Computed values

* (010) NbSi4Ti surface (No. 38), 5.3 Å thick: DFT (PBE) N(E) within ~0.2 eV of EF 0.684 states/eV per atom
* BC2N (No. 17): DFT (PBEsol) a-axis length 3.582 Å, b lattice parameter 3.632 Å, lattice parameter c 3.587 Å, density ρ 3.475 g/cm^3, average nearest-neighbor distance ⟨dNN⟩ 1.547 Å, minimum nearest-neighbour distance 1.533 Å